r²SCAN gives NiAl in Pm-3m (in shear on (123) along [-1-11], other stresses relaxed) an interatomic distance of the Ni-Ni neighbours stretched most by the load at 35% strain in shear of 3.514 Å, an interatomic distance of the Ni-Ni neighbours stretched most by the load at 36.8% strain in shear of 3.540 Å, an interatomic distance of the Ni-Ni neighbours stretched most by the load at 38.5% strain in shear of 3.566 Å, an interatomic distance of the Ni-Ni neighbours stretched most by the load at 42% strain in shear of 3.613 Å and an interatomic distance of the Ni-Ni neighbours stretched most by the load at 45.5% strain in shear of 3.657 Å.